Simulation summary

Q: What does r2SCAN give for monoclinic CsKTl₂O₂ in Cm, monoclinic?
A: The electron effective mass is 0.50 m0.

Q: What does LDA give for rhombohedral CaCu₄As₂ in R3̄m, rhombohedral (applied [0001]–[11̄00] shear of +2.25%)?
A: The density of states within about 0.2 eV of the Fermi energy is 0.210 states/eV per atom, the total energy per atom referenced to zero strain is 0.668 meV/atom and the tangential stress is 0.609 GPa.

Task: estimate the r2SCAN result for tetragonal Ta₂RhPd in P4/mmm, tetragonal.
Answer: calculated bandgap energy 0.00 eV

Task: estimate the r2SCAN+D3(BJ) result for rhombohedral ordered Ga₁.₅Al₀.₅O₃ in R3̄, rhombohedral.
Answer: average volume per atom 9.5 A^3/atom